Simulation summary

At the PBEsol level, the monoclinic zirconium dioxide (010) surface (space group P2₁/c) (5.2 Å thick) shows a mean distance to the nearest neighbour of 1.965 Å, a distance between the film's outermost nuclei of 4.134 Å and a shortest distance between two atoms of 1.915 Å.
According to PBEsol, the (100) surface of TiRuO4 (space group Cmmm) (6.5 Å film) has a mean distance to the nearest neighbour of 1.870 Å, a distance between the film's outermost nuclei of 5.940 Å and a shortest distance between two atoms of 1.818 Å.
At the PBE level, the cubic zirconium mononitride (110) surface (13.0 Å thick) shows a mean distance to the nearest neighbour of 2.230 Å, a distance between the film's outermost nuclei of 11.20 Å and a shortest distance between two atoms of 2.161 Å.
According to PBE, the Ga₂NP (112̄0) surface (space group R3m) (5.3 Å thick) has a mean distance to the nearest neighbour of 2.030 Å, a distance between the film's outermost nuclei of 4.380 Å and a shortest distance between two atoms of 1.881 Å.
At the PBEsol level, the (100) surface of TiGeSb (space group P4/nmm) (9.2 Å film) shows a mean distance to the nearest neighbour of 2.696 Å, a distance between the film's outermost nuclei of 7.445 Å and a shortest distance between two atoms of 2.598 Å.
According to r2SCAN, the GeSi₂C₂Sn (100) surface (space group I4̄m2) (6.9 Å thick) has a mean distance to the nearest neighbour of 2.003 Å, a distance between the film's outermost nuclei of 5.635 Å and a shortest distance between two atoms of 1.812 Å.
At the PBE level, the (001) surface of Cr (space group Im-3m) (10.0 Å film) (remark: doubtful) shows a mean distance to the nearest neighbour of 2.410 Å, a distance between the film's outermost nuclei of 8.276 Å and a shortest distance between two atoms of 2.375 Å.
At the PBEsol level, the (100) surface of InGaS2 (space group Pmn21) (3.8 Å film) (remark: doubtful) shows a mean distance to the nearest neighbour of 2.388 Å, a distance between the film's outermost nuclei of 2.675 Å and a shortest distance between two atoms of 2.288 Å.
At the r2SCAN level, the (110) facet of NbP (niobium phosphide) (space group I4₁md) (7.0 Å thick) shows a mean distance to the nearest neighbour of 2.458 Å, a distance between the film's outermost nuclei of 6.033 Å and a shortest distance between two atoms of 2.381 Å.
According to PBEsol, the InAuTe₂ (112̄0) surface (space group R3m) (9.1 Å thick) has a mean distance to the nearest neighbour of 2.717 Å, a distance between the film's outermost nuclei of 7.810 Å and a shortest distance between two atoms of 2.629 Å.
At the PBEsol level, the (001) facet of MnWO₄ (manganese(II) tungstate) (space group P2/c) (10.0 Å thick) shows a mean distance to the nearest neighbour of 1.862 Å, a distance between the film's outermost nuclei of 9.470 Å and a shortest distance between two atoms of 1.779 Å.
According to PBE, the SnLi₂Pb (110) surface (space group Fm3̄m) (7.4 Å thick) has a mean distance to the nearest neighbour of 2.996 Å, a distance between the film's outermost nuclei of 5.271 Å and a shortest distance between two atoms of 2.965 Å.
According to LDA, the (010) facet of TiO₂ (titania) (space group Pnma) (9.2 Å thick) has a mean distance to the nearest neighbour of 1.806 Å, a distance between the film's outermost nuclei of 7.977 Å and a shortest distance between two atoms of 1.766 Å.
At the PBE level, the (110) facet of SiSe₂ (silicon diselenide) (space group I4̄2d) (12.1 Å thick) shows a mean distance to the nearest neighbour of 2.257 Å, a distance between the film's outermost nuclei of 12.59 Å and a shortest distance between two atoms of 2.094 Å.
At the LDA level, the MoTiN₂ (112̄0) surface (space group P6̄m2) (5.7 Å thick) shows a mean distance to the nearest neighbour of 1.992 Å, a distance between the film's outermost nuclei of 4.236 Å and a shortest distance between two atoms of 1.920 Å.
At the PBE level, the WC-type niobium mononitride (112̄0) surface (5.9 Å thick) shows a mean distance to the nearest neighbour of 2.115 Å, a distance between the film's outermost nuclei of 4.226 Å and a shortest distance between two atoms of 2.055 Å.
According to LDA, a 2D sheet of AlBN₂ has a mean distance to the nearest neighbour of 1.526 Å, a height between the outermost atoms of 0.000 Å, a mean distance from B to its 3 nearest neighbours of 1.498 Å and a mean distance from Al to its 3 nearest neighbours of 1.750 Å.
According to PBE, the GaAuMg₂Li₄ (112̄0) surface (space group R3m) (11.5 Å thick) has a mean distance to the nearest neighbour of 2.751 Å, a distance between the film's outermost nuclei of 9.527 Å and a shortest distance between two atoms of 2.647 Å.
According to PBEsol, the AlInN₂ (112̄0) surface (space group P3m1) (8.3 Å thick) has a mean distance to the nearest neighbour of 1.918 Å, a distance between the film's outermost nuclei of 6.987 Å and a shortest distance between two atoms of 1.809 Å.
At the PBE level, the (110) surface of KHg2 (space group Imma) (4.5 Å film) shows a mean distance to the nearest neighbour of 3.325 Å, a distance between the film's outermost nuclei of 3.796 Å and a shortest distance between two atoms of 3.158 Å.
According to PBEsol, the Al₂Co (001) surface (space group I4/mmm) (4.1 Å thick) has a mean distance to the nearest neighbour of 2.494 Å, a distance between the film's outermost nuclei of 2.596 Å and a shortest distance between two atoms of 2.494 Å.
At the PBE level, the (001) facet of RhSi (rhodium silicide) (space group P2₁/c) (10.2 Å thick) shows a mean distance to the nearest neighbour of 2.421 Å, a distance between the film's outermost nuclei of 8.185 Å and a shortest distance between two atoms of 2.391 Å.
At the PBEsol level, the (100) facet of LuNi₂B₂C (lutetium nickel borocarbide) (space group I4/mmm) (5.1 Å thick) shows a mean distance to the nearest neighbour of 1.815 Å, a distance between the film's outermost nuclei of 3.609 Å and a shortest distance between two atoms of 1.449 Å.
At the PBEsol level, the FeCo (010) surface (space group Cmmm) (6.0 Å thick) shows a mean distance to the nearest neighbour of 2.380 Å, a distance between the film's outermost nuclei of 4.016 Å and a shortest distance between two atoms of 2.348 Å.
At the PBEsol level, the In₄Li₅ (112̄0) surface (space group P3̄m1) (4.7 Å thick) shows a mean distance to the nearest neighbour of 2.837 Å, a distance between the film's outermost nuclei of 3.174 Å and a shortest distance between two atoms of 2.806 Å.
At the rev-vdW-DF2 level, a 2D sheet of MoWO₆ (space group Pm) (thickness 1 layer) shows a mean distance to the nearest neighbour of 1.787 Å, a height between the outermost atoms of 6.371 Å, a lattice constant a of 3.724 Å and a lattice constant b of 3.824 Å.
At the PBEsol level, the (11-20) surface of BeTiCTe (space group R3m) (8.4 Å film) (remark: doubtful: the cells may differ in a second way, such as a distortion that only some of them made, so their differences needn't come from the stated change) shows a mean distance to the nearest neighbour of 1.997 Å, a distance between the film's outermost nuclei of 9.428 Å and a shortest distance between two atoms of 1.770 Å.
At the PBEsol level, a slab cut parallel to the (111) plane of RuGe₂ (≈14 Å thick, Ge → Ag substitution at the outermost Ge sites) shows a mean distance to the nearest neighbour of 2.435 Å, a height between the outermost atoms of 10.93 Å and a distance from a replaced site to the nearest atom of the rest of the film of 2.564 Å.
At the PBEsol level, the (001) surface of Pt2Mo-type MoNi2 (space group Immm) (15.2 Å film) shows a mean distance to the nearest neighbour of 2.509 Å, a distance between the film's outermost nuclei of 13.81 Å and a shortest distance between two atoms of 2.488 Å.
According to PBEsol, the (0001) surface of hcp Ru (space group P63/mmc) (6.4 Å film) has a mean distance to the nearest neighbour of 2.572 Å, a distance between the film's outermost nuclei of 4.098 Å and a shortest distance between two atoms of 2.572 Å.
At the PBEsol level, the Pd₂SiGe (010) surface (space group Pmc2₁) (6.2 Å thick) shows a mean distance to the nearest neighbour of 2.430 Å, a distance between the film's outermost nuclei of 4.918 Å and a shortest distance between two atoms of 2.366 Å.
According to PBEsol, the Al₂Sc₃N₅ (010) surface (space group Immm) (6.6 Å thick) has a mean distance to the nearest neighbour of 2.101 Å, a distance between the film's outermost nuclei of 4.458 Å and a shortest distance between two atoms of 2.003 Å.